ZrMo$_2$ Laves phase by RPBE => a 7.6501 Å; vs lab value: a = 7.596 Å (C15)